Calculated properties

hybrid DFT (HSE06) gives a Ga atom (bonded to 4 O at 1.79 to 1.85 Å; 3.1 Å from the defect's centre; 2.1 Å into the amorphous InGa3Zn2O8 from the interface) at C on O's site with added H (charge +3; 0.7 Å into the amorphous InGa3Zn2O8 from the interface) in a stack of amorphous HfO2 on amorphous InGa3Zn2O8 (remark: one small model of the interface; includes a wider rearrangement of the stack; atoms move off their sites; a lower structure may be missing) a ground-state IAO charge of Ga of 1.05 e.
hybrid DFT (HSE06) gives a Ga atom (bonded to 3 O at 1.86 to 1.90 Å and 1 N at 1.96 Å; bonded to the added N; 0.3 Å into the amorphous InGaZn4O7 from the interface) at an O vacancy with added NH (charge +4; 0.4 Å into the amorphous InGaZn4O7 from the interface) in a stack of non-crystalline HfO₂ layer over a non-crystalline InGaZn₄O₇ underlayer (remark: one small model of the interface; includes a wider rearrangement of the stack; atoms move off their sites; the passivant doesn't stay bonded at the defect) a ground-state IAO charge of Ga of 0.91 e.
hybrid DFT (HSE06) gives a Ga atom (bonded to 4 N at 1.95 to 1.97 Å; 1.6 Å into the Al0.25Ga0.75N from the interface at the N face (000-1) of Al0.25Ga0.75N) in a stack of Al2O3 on Al0.25Ga0.75N(0001) (remark: one small model of the interface; the glass has partly ordered) a ground-state IAO charge of Ga of 0.83 e.
hybrid DFT (HSE06) predicts that a Ga atom (bonded to 1 H at 1.54 Å and 3 O at 1.87 to 1.92 Å; bonded to the added H; 2.2 Å into the amorphous SiO2 from the interface at the N face (000-1) of GaN) at interstitial H (charge -1; 3.7 Å into the amorphous SiO2 from the interface at the N face (000-1) of GaN) in a stack of SiO₂ on polar GaN surfaces (remark: one small model of the interface) has a ground-state IAO charge of Ga of 0.96 e.